{"compound": "non-crystalline In–Ga–Zn oxide with [In]:[Ga]:[Zn] = 1:1:2", "system": "In atom (neighbours O at 2.11, 2.14, 2.16, 2.21, 2.27 and 2.29 Å; nearest metal Zn at 2.85 Å; 3.87 Å from the defect) at interstitial H (charge 0; as H on metal; nearest metals Zn at 1.7 Å, Zn at 2.3 Å, In at 2.7 Å, Ga at 2.7 Å and Zn at 3.0 Å)", "method": "HSE06 on r2SCAN geometries", "remark": "a learned potential made the glass; this form is never the stable one in HSE06", "atomic s spin population ρ_s in the PAW sphere [electrons]": -0.001, "α minus β p-electron population in the atom's PAW sphere [electrons]": -0.001, "n_d↑ − n_d↓ in the atom's PAW sphere [electrons]": 0.001}